DFT results

the reaction Ru(EtCp)2* → Ru(EtCp)* + (EtCp)* on Ru(0001) precovered with 1.3 (EtCp) per nm², 1.59 nm² cell by harmonic transition-state theory on RPBE//rev-vdW-DF2 (remark: DFT didn't follow the whole path; may be too fast, as any rise to the separated fragments isn't counted) => common logarithm of the reaction probability per surface collision from the gas phase at 300 °C, layer blocking not included -27.3
decomposition of surface-bound MoCl4 to surface-bound MoCl3 and Cl on Mo(110) already carrying 8.0 Cl adatoms per nm², surface cell area 1.12 nm² by harmonic transition-state theory on optB88-vdW//rev-vdW-DF2 (remark: the same calculation in rev-vdW-DF2 missed its lab check on clean surfaces' barriers; the barrier may be far too high, as the path may not begin at the reactant's lowest pose; any barrier to entering the layer is left out; may be too fast, as any rise to the separated fragments isn't counted) => common logarithm of the reaction probability per surface collision from the gas phase at 300 °C, layer blocking not included -7.2